First-principles data

compound  space group  system  theory  E_vac − E_VBM [eV]
Gd3CuO6  P-1  (01-1) surface, ending in half a plane of CuO2 over GdO, from the bulk band edges  r²SCAN  6.1
BaLaAgSe3  Cmcm  (001) surface, ending in half a plane of BaAgSe over Se, from the bulk band edges  HSE06  5.2
orthorhombic SrCu₄S₃(001) surface  Cmcm  Cu termination above S, from the bulk band edges  HSE06  5.8
BaAl4S7  Pmn21  (100) surface, ending in BaS over AlS2, from the bulk band edges  HSE06  6.0